Calculated properties

rock-salt LaAs in Fm-3m, no. 225, electrons by HSE06 + spin-orbit coupling → S (300 K, doping 1e+18 cm⁻³) -35 μV/K, S (300 K, doping 1e+19 cm⁻³) -41 μV/K, S (300 K, doping 1e+20 cm⁻³) -54 μV/K, S (300 K, doping 1e+21 cm⁻³) -19 μV/K
LiCl·H₂O in Cmcm, no. 63, holes by r²SCAN + spin-orbit coupling → S (300 K, doping 1e+18 cm⁻³) 731 μV/K, S (300 K, doping 1e+19 cm⁻³) 534 μV/K, S (300 K, doping 1e+20 cm⁻³) 340 μV/K, S (300 K, doping 1e+21 cm⁻³) 168 μV/K
SiP in R-3m, no. 166, holes by r²SCAN + spin-orbit coupling (remark: The undoped crystal's own electrons and holes change the coefficient by 10 μV/K or more up to 10¹⁸ per cm³ at 600 K and up to 10¹⁹ at 900 K, and the second set's often at heavier doping and lower temperature too. Those values hang on the gap, and on giving electrons and holes the same relaxation time. r2SCAN usually makes a gap too narrow. HSE06 gives these bands a gap of 1.09 eV) → S (300 K, doping 1e+18 cm⁻³) 449 μV/K, S (300 K, doping 1e+19 cm⁻³) 253 μV/K, S (300 K, doping 1e+20 cm⁻³) 86 μV/K
TaIrSi in Pnma, no. 62, electrons by r²SCAN + spin-orbit coupling (remark: The undoped crystal's own electrons and holes change the coefficient by 10 μV/K or more up to 10²¹ per cm³ at 300 K, up to 10²¹ at 600 K and up to 10²¹ at 900 K, and the second set's often at heavier doping and lower temperature too. Those values hang on the overlap, and on giving electrons and holes the same relaxation time. HSE06 gives these bands no gap) → S (300 K, doping 1e+18 cm⁻³) 0 μV/K, S (300 K, doping 1e+19 cm⁻³) 0 μV/K, S (300 K, doping 1e+20 cm⁻³) 0 μV/K, S (300 K, doping 1e+21 cm⁻³) -3 μV/K
KZnPO₄ in Pna2₁, no. 33, electrons by r²SCAN + spin-orbit coupling → S (300 K, doping 1e+18 cm⁻³) -404 μV/K, S (300 K, doping 1e+19 cm⁻³) -213 μV/K, S (300 K, doping 1e+20 cm⁻³) -68 μV/K
SrO₂ in C2/c, no. 15, electrons by HSE06 + spin-orbit coupling → S (300 K, doping 1e+18 cm⁻³) -548 μV/K, S (300 K, doping 1e+19 cm⁻³) -352 μV/K, S (300 K, doping 1e+20 cm⁻³) -180 μV/K, S (300 K, doping 1e+21 cm⁻³) -115 μV/K
Sr₄Zn₃F₁₄ in P-62m, no. 189, holes by r²SCAN + spin-orbit coupling (remark: The holes are so heavy that they may hop rather than move in bands, which the calculation assumes) → S (300 K, doping 1e+18 cm⁻³) 818 μV/K, S (300 K, doping 1e+19 cm⁻³) 620 μV/K, S (300 K, doping 1e+20 cm⁻³) 422 μV/K, S (300 K, doping 1e+21 cm⁻³) 222 μV/K
KNa₂BN₂ in I4/mmm, no. 139, holes by HSE06 + spin-orbit coupling → S (300 K, doping 1e+18 cm⁻³) 752 μV/K, S (300 K, doping 1e+19 cm⁻³) 554 μV/K, S (300 K, doping 1e+20 cm⁻³) 356 μV/K, S (300 K, doping 1e+21 cm⁻³) 166 μV/K
2H-PbI₂, holes by r²SCAN + spin-orbit coupling → S (300 K, doping 1e+18 cm⁻³) 480 μV/K, S (300 K, doping 1e+19 cm⁻³) 293 μV/K, S (300 K, doping 1e+20 cm⁻³) 169 μV/K, S (300 K, doping 1e+21 cm⁻³) 80 μV/K
Ba8PtSi2O14 in C2/m, holes by HSE06 + spin-orbit coupling (remark: The holes are so heavy that they may hop rather than move in bands, which the calculation assumes) → S (300 K, doping 1e+18 cm⁻³) 727 μV/K, S (300 K, doping 1e+19 cm⁻³) 529 μV/K, S (300 K, doping 1e+20 cm⁻³) 329 μV/K, S (300 K, doping 1e+21 cm⁻³) 112 μV/K
KBaPO₄ in Pnma, no. 62, electrons by r²SCAN + spin-orbit coupling → S (300 K, doping 1e+18 cm⁻³) -402 μV/K, S (300 K, doping 1e+19 cm⁻³) -211 μV/K, S (300 K, doping 1e+20 cm⁻³) -67 μV/K
HfTiO4 in P-1, holes by r²SCAN + spin-orbit coupling → S (300 K, doping 1e+18 cm⁻³) 672 μV/K, S (300 K, doping 1e+19 cm⁻³) 475 μV/K, S (300 K, doping 1e+20 cm⁻³) 284 μV/K, S (300 K, doping 1e+21 cm⁻³) 131 μV/K
orthorhombic Ca₂Sn, electrons by HSE06 + spin-orbit coupling → S (300 K, doping 1e+18 cm⁻³) -436 μV/K, S (300 K, doping 1e+19 cm⁻³) -257 μV/K, S (300 K, doping 1e+20 cm⁻³) -122 μV/K, S (300 K, doping 1e+21 cm⁻³) -34 μV/K
NbNiAs in Pnma, no. 62, holes by HSE06 + spin-orbit coupling → S (300 K, doping 1e+18 cm⁻³) 12 μV/K, S (300 K, doping 1e+19 cm⁻³) 13 μV/K, S (300 K, doping 1e+20 cm⁻³) 18 μV/K, S (300 K, doping 1e+21 cm⁻³) 35 μV/K
MgAlON in Pca2₁, no. 29, holes by HSE06 + spin-orbit coupling → S (300 K, doping 1e+18 cm⁻³) 630 μV/K, S (300 K, doping 1e+19 cm⁻³) 432 μV/K, S (300 K, doping 1e+20 cm⁻³) 234 μV/K, S (300 K, doping 1e+21 cm⁻³) 57 μV/K
Bi₇O₅F₁₁ in C2, no. 5, electrons by HSE06 + spin-orbit coupling → S (300 K, doping 1e+18 cm⁻³) -605 μV/K, S (300 K, doping 1e+19 cm⁻³) -407 μV/K, S (300 K, doping 1e+20 cm⁻³) -216 μV/K, S (300 K, doping 1e+21 cm⁻³) -69 μV/K